Simulation summary

r²SCAN run on LaSc5N6 in P-3m1, trigonal finished: N(E) within ~0.4 eV of E_F = 0.047 states/eV per atom
GGA-PBEsol run on In4N3Sb in Pmm2 finished: N(E) within ~0.4 eV of E_F = 0.171 states/eV per atom
HSE run on Sc2PdLi in Immm finished: N(E) within ~0.4 eV of E_F = 0.620 states/eV per atom
LDA (VWN) run on TaNb5S6 in P-31m, trigonal finished: N(E) within ~0.4 eV of E_F = 0.620 states/eV per atom
r²SCAN+D4+SOC run on Cd3Ga3Bi3SeS2 in Cm finished: N(E) within ~0.4 eV of E_F = 0.036 states/eV per atom
HSE run on Ta3AlC2 in P63/mmc, hexagonal, uniaxial strain ∥ [1-100]: +0.5% finished: N(E) within ~0.4 eV of E_F = 0.124 states/eV per atom, energy difference ΔE with respect to the unstrained lattice = 0.463 meV per atom, longitudinal stress in uniaxial tension (+) or compression (−) = 2.184 GPa
DFT-LDA run on BaCa2Si6 in R-3 finished: N(E) within ~0.4 eV of E_F = 0.228 states/eV per atom, BaSi2–CaSi2 mixing energy (P-3m1 endmembers as reference) = 19.96 meV per atom
GGA-PBEsol run on Ba2Y2AsP in Imma finished: N(E) within ~0.4 eV of E_F = 1.034 states/eV per atom
DFT-LDA run on Fe6Co3SiGe2 in C2/m, monoclinic finished: N(E) within ~0.4 eV of E_F = 1.178 states/eV per atom, spin polarisation near the Fermi level = -54.28 %, largest atomic spin magnetic moment = 2.193 Bohr magnetons
DFT-LDA run on NiAu in R-3m, rhombohedral finished: N(E) within ~0.4 eV of E_F = 1.405 states/eV per atom, spin polarisation near the Fermi level = -43.86 %, largest atomic spin magnetic moment = 0.401 Bohr magnetons
r²SCAN+D3(BJ) run on ordered Ta1.25Nb0.75Se in I4mm, tetragonal finished: N(E) within ~0.4 eV of E_F = 0.533 states/eV per atom, Γ-point frequency of the computational cell's topmost phonon branch = 250.4 cm⁻¹, Ta2Se–Nb2Se mixing energy (P4/nmm endmembers as reference) = -30.36 meV per atom
r²SCAN run on Mg3ZrSc2Pd6 in Immm, orthorhombic finished: N(E) within ~0.4 eV of E_F = 0.568 states/eV per atom
optPBE-vdW run on CsVTe2 in C2/c finished: N(E) within ~0.4 eV of E_F = 0.624 states/eV per atom, spin polarisation near the Fermi level = 80.99 %, largest atomic spin magnetic moment = 1.982 Bohr magnetons
GGA-PBEsol run on Mg3La2 in C2/m (remark: doubtful: the cells may differ in a second way, such as a distortion that only some of them made, so their differences needn't come from the stated change) finished: N(E) within ~0.4 eV of E_F = 0.881 states/eV per atom, Γ-point frequency of the computational cell's topmost phonon branch = 227.5 cm⁻¹
GGA-PBEsol run on PbSe2 in Pa-3, cubic, keeping the PbS2 lattice (remark: doubtful) finished: N(E) within ~0.4 eV of E_F = 0.461 states/eV per atom
HSE run on WNbSi4 in P4/nmm, tetragonal finished: N(E) within ~0.4 eV of E_F = 0.184 states/eV per atom